DFT results

DFT-HSE06 gives La₄ZrPb₃O₄ (I4mm, tetragonal) (remark: without LO-TO splitting) a highest-frequency Γ mode without LO–TO splitting of 519 cm⁻¹.

DFT-r2SCAN predicts that MoPt2-type VPt2 (Immm) (+1% biaxial strain in the (001) plane) (remark: without LO-TO splitting) has a highest-frequency Γ mode without LO–TO splitting of 218 cm⁻¹.

DFT-PBEsol predicts that BaSrAu₄Ag₂Zn₄ (C2/m, monoclinic) (at p = 1.5 GPa) (remark: without LO-TO splitting) has a highest-frequency Γ mode without LO–TO splitting of 189 cm⁻¹.

DFT (LDA) gives CdHg₃SeTe₃ (Amm2, orthorhombic) (remark: without LO-TO splitting) a highest-frequency Γ mode without LO–TO splitting of 166 cm⁻¹.

DFT-r2SCAN predicts that Mg₃Zn₃S₅Se (P3m1, trigonal) (remark: without LO-TO splitting) has a highest-frequency Γ mode without LO–TO splitting of 413 cm⁻¹.

r2SCAN+rVV10 gives GeTe₂ (P-3m1, trigonal) (fixed SiTe₂ cell) (remark: without LO-TO splitting) a highest-frequency Γ mode without LO–TO splitting of 157 cm⁻¹.

MACE-MPA-0 (machine-learned potential) predicts that ZrIr2Ga (I4/mmm) (remark: without LO-TO splitting) has a highest-frequency Γ mode without LO–TO splitting of 210 cm⁻¹.

DFT-r2SCAN gives HfZr₂ (P6/mmm, hexagonal) ((0001)-plane biaxial strain: -1.5%) (remark: without LO-TO splitting) a highest-frequency Γ mode without LO–TO splitting of 169 cm⁻¹.

DFT-HSE06 predicts that PbSiN2 (I-42d) (on the lattice of CaSiN2) (remark: without LO-TO splitting) has a highest-frequency Γ mode without LO–TO splitting of 1089 cm⁻¹.

DFT-PBEsol gives YNbO₄ (Cmc2₁, orthorhombic) (remark: without LO-TO splitting) a highest-frequency Γ mode without LO–TO splitting of 859 cm⁻¹. Experimentally, YNbO4 (M fergusonite (monoclinic), C2/c) has a highest zone-centre phonon of 832 cm⁻¹ (Raman-active modes only, Raman spectroscopy).

DFT-r2SCAN gives InAl3SbAs3 (P3m1) (+3% biaxial strain in the (10-10) plane) (remark: without LO-TO splitting) a highest-frequency Γ mode without LO–TO splitting of 352 cm⁻¹.

DFT-r2SCAN gives Ni₂Pt₂Al (C2/m, monoclinic) (remark: without LO-TO splitting) a highest-frequency Γ mode without LO–TO splitting of 320 cm⁻¹.